Computed values

Task: estimate the rev-vdW-DF2 result for an ordered monolayer of the amine C4H11N (R-NH2 → RNH2*, R = butyl) on bare Cu(111) (5.21 molecules per nm², 2 per cell) (remark: this kind of calculation missed its lab check; such changes were mostly too negative; not every molecule is bonded to the surface).
Answer: change in work function on coating -2.09 eV